Simulation summary

MoWTe₃Se [No. 187] was studied in r2SCAN+rVV10, where its electron mass (in the ab plane) equals 0.45 m_e.
Within r²SCAN, ZnLa₂SrO₅ [No. 140] is found to have an electron mass (in the ab plane) of 0.74 m_e and an electron mass (along c) of 2.1 m_e.